Computed values

When CaYNiO4 (I4mm) is calculated with r2SCAN+U, the ε2^inter(0.5 eV) is 3.7, the ε2^inter(0.75 eV) is 3.9, the ε2^inter(1 eV) is 3.7, the ε2^inter(1.25 eV) is 4.0, the ε2^inter(1.5 eV) is 5.4 and the ε2^inter(2 eV) is 1.6.
We ran DFT-r2SCAN on ZrAl7 (Fm-3m) and found that its ε2^inter(3 eV) is 18 and its ε2^inter(5 eV) is 7.3.
We ran DFT-r2SCAN on ScZrAs2 (R-3m) and found that its ε2^inter(0.5 eV) is 7.9, its ε2^inter(0.75 eV) is 10, its ε2^inter(1 eV) is 8.1, its ε2^inter(1.25 eV) is 7.6, its ε2^inter(1.5 eV) is 7.7 and its ε2^inter(2 eV) is 9.1.
When Y2Fe5C4 (Fmmm) is calculated with DFT-r2SCAN, the ε2^inter(0.5 eV) is 41, the ε2^inter(0.75 eV) is 32, the ε2^inter(1 eV) is 25, the ε2^inter(1.25 eV) is 22, the ε2^inter(1.5 eV) is 21 and the ε2^inter(2 eV) is 20.